At the LDA (VWN) level, Ni6CuAgIn4 [I4/mmm] shows a DOS near EF (about ±0.4 eV) of 0.557 states/eV per atom.
According to r2SCAN, Cd5OTe4 [I-4m2] (at 1 GPa) has a me* of 0.08 m₀.
At the r2SCAN level, BaPd2 [P6/mmm] (remark: doubtful) shows a mean Fermi velocity ⟨vF⟩ of 4.680 10⁵ m/s.
According to MACE-MPA-0 (machine-learned potential), NiPt4Mn3 [Cmmm, #65] (ε = +3.6% along [100], all other strain components zero) has a strain energy Es of 12.12 meV per atom and a uniaxial stress σ (positive in tension) of 6.942 GPa.